DFT results

Within DFT (PBEsol), a BaLu2Te4(101) slab in Pnma is found to have a surface energy per unit area of 0.60 J m-2. a bismuth oxysulphide(021) slab in Pnnm was studied in r²SCAN+rVV10, where its surface energy per unit area equals 0.68 J m-2. Within DFT (r2SCAN), a CaZn3Pt4O12(100) slab in Im-3 (remark: may be polar) is found to have a surface energy per unit area of 1.67 J m-2. Within DFT (r2SCAN), a RbAg3Te2(001) slab in C2/m is found to have a surface energy per unit area of 0.22 J m-2. a beta-K2SO4-type dibarium silicate(010) slab was studied in DFT (r2SCAN), where its surface energy per unit area equals 0.81 J m-2. Within DFT (r2SCAN), a Ca6ZrO8(100) slab in Fm-3m is found to have a surface energy per unit area of 0.83 J m-2. Within DFT (r2SCAN), the (100) surface of CaRu2Ga3 in Cmcm is found to have a surface energy per unit area of 1.19 J m-2. Within DFT (r2SCAN), the (100) surface of Ba4GdCu3O9 in Pm-3n is found to have a surface energy per unit area of 1.09 J m-2. Within DFT (r2SCAN), a HoCoAl2(041) slab in Cmcm (nonmagnetic calculation) is found to have a surface energy per unit area of 1.53 J m-2. a SrPd4Si(11-22) slab in P6/mmm was studied in DFT (r2SCAN), where its surface energy per unit area equals 1.22 J m-2. a NaP4N7(100) slab in C2/c was studied in DFT (r2SCAN), where its surface energy per unit area equals 1.39 J m-2. a Mn3RhAs4(21-1) slab in P2/m was studied in DFT (r2SCAN), where its surface energy per unit area equals 0.87 J m-2.